Calculated properties

PBE gives CsCuZnF6 [Imma] a crystallographic density D_x of 4.37 g/cm³, an energy above the convex hull of competing phases of -13 meV atom⁻¹ and an E_coh of 3.44 eV atom⁻¹.
r2SCAN gives MnNi2Be2 [I4mm] a crystallographic density D_x of 6.48 g/cm³, an E_coh of 4.34 eV atom⁻¹ and a DOS at the Fermi level of 0.504 per eV per atom.
PBE predicts that NaZnAs (sodium zinc arsenide) [P4/nmm] has a crystallographic density D_x of 4.33 g/cm³ and an E_coh of 2.14 eV atom⁻¹.
r2SCAN predicts that Pd6Ge2P [P-62m] has a crystallographic density D_x of 10.24 g/cm³, an energy above the convex hull of competing phases of -5 meV atom⁻¹, an E_coh of 4.49 eV atom⁻¹ and a DOS at the Fermi level of 0.17 per eV per atom.
r²SCAN+D4 gives PSF3 [P21/c] a crystallographic density D_x of 2.20 g/cm³ and an energy above the convex hull of competing phases of -39 meV atom⁻¹.
PBE predicts that FeGeAs2 [I-42d] has a crystallographic density D_x of 5.22 g/cm³, an energy above the convex hull of competing phases of 295 meV atom⁻¹, an E_coh of 3.55 eV atom⁻¹ and a DOS at the Fermi level of 0.76 per eV per atom.
r²SCAN+rVV10 predicts that Li3YBr6 (lithium yttrium bromide) [C2/m] has a crystallographic density D_x of 3.84 g/cm³, an energy above the convex hull of competing phases of 5 meV atom⁻¹ and an E_coh of 3.70 eV atom⁻¹.
r2SCAN predicts that D022-Mn3Ge [I4/mmm] has a crystallographic density D_x of 7.12 g/cm³, an E_coh of 3.54 eV atom⁻¹ and a DOS at the Fermi level of 0.548 per eV per atom.
PBEsol predicts that CuAu(CN)2 [P6/mmm] has a crystallographic density D_x of 5.45 g/cm³.
r2SCAN gives Ba2La2Cu4O9 (barium lanthanum copper oxide) [P4mm] a crystallographic density D_x of 6.48 g/cm³, an E_coh of 5.24 eV atom⁻¹ and a DOS at the Fermi level of 0.026 per eV per atom.
r2SCAN predicts that CsSnIO6 [Imma] has a crystallographic density D_x of 5.67 g/cm³, an energy above the convex hull of competing phases of 63 meV atom⁻¹ and an E_coh of 3.60 eV atom⁻¹.
r2SCAN gives NaVWO6 (sodium vanadium tungsten oxide) [P-1] a crystallographic density D_x of 5.06 g/cm³, an energy above the convex hull of competing phases of 12 meV atom⁻¹ and an E_coh of 5.82 eV atom⁻¹.
r²SCAN+U gives Ba2CoRuO6 (barium cobalt ruthenium oxide) [C2/m] a crystallographic density D_x of 6.60 g/cm³.
r²SCAN+rVV10 gives KPd4P2 (potassium palladium phosphide) [Cmmm] a crystallographic density D_x of 6.73 g/cm³, an energy above the convex hull of competing phases of 61 meV atom⁻¹, an E_coh of 4.16 eV atom⁻¹ and a DOS at the Fermi level of 0.60 per eV per atom.
Experiment gives Na2C2 (I41/acd) a density of 1.575 g/cm³ (288 K). r2SCAN gives Na2C2 (sodium carbide) [P21/c] a crystallographic density D_x of 1.62 g/cm³.
In experiments on LiFeO2 (cubic, Fm-3m), the density is 4.368 g/cm³ (single crystal). PBE predicts that LiFeO2 (lithium iron oxide) [P41212] has a crystallographic density D_x of 3.37 g/cm³, an energy above the convex hull of competing phases of 9 meV atom⁻¹ and an E_coh of 4.85 eV atom⁻¹.
r²SCAN+rVV10 predicts that RaHfF6 [R-3m] has a crystallographic density D_x of 6.77 g/cm³, an energy above the convex hull of competing phases of 11 meV atom⁻¹ and an E_coh of 5.88 eV atom⁻¹.
r²SCAN+rVV10 predicts that KBOS [Cmc21] has a crystallographic density D_x of 2.04 g/cm³, an energy above the convex hull of competing phases of 44 meV atom⁻¹ and an E_coh of 5.06 eV atom⁻¹.
r²SCAN+U predicts that Fe2CrO4 [Imma] has a crystallographic density D_x of 5.10 g/cm³ and an energy above the convex hull of competing phases of 12 meV atom⁻¹.
r²SCAN+rVV10 gives TlBeF3 (thallium beryllium fluoride) [Pnma] a crystallographic density D_x of 6.07 g/cm³, an energy above the convex hull of competing phases of -8 meV atom⁻¹ and an E_coh of 4.70 eV atom⁻¹.
r2SCAN gives TaCoAs (tantalum cobalt arsenide) [Pnma] a crystallographic density D_x of 12.65 g/cm³, an E_coh of 5.56 eV atom⁻¹ and a DOS at the Fermi level of 0.40 per eV per atom.
r2SCAN predicts that TlAg2(CN)3 [Cm] has a crystallographic density D_x of 4.57 g/cm³ and an E_coh of 4.61 eV atom⁻¹.
r²SCAN+U predicts that LiNiInF6 (lithium nickel indium fluoride) [P321] has a crystallographic density D_x of 4.69 g/cm³ and an energy above the convex hull of competing phases of 2 meV atom⁻¹.
When Cu4O3 (I41/amd) is measured, the density is 6.04 g/cm³ (paramelaconite, tetragonal). r²SCAN+rVV10 predicts that paramelaconite (Cu4O3) has a crystallographic density D_x of 6.13 g/cm³, an energy above the convex hull of competing phases of 25 meV atom⁻¹ and an E_coh of 4.24 eV atom⁻¹.